Crystal; Case; Functional; Remark; Distance from the arsenic centre to a ligand carbon atom [Å]; Interatomic distance d(As-O) [Å]; Angle C-As-C [°]; Smallest angle subtended at arsenic by its carbon and oxygen neighbours [°]; Maximum C–As–O valence angle [°]
gaseous AsMe2(OtBu)⁻; doublet, anion of: (tert-butoxy)dimethylarsine; ωB97X-D3(BJ); the ion is at best metastable; 1.963; 2.498; 96; 79; 84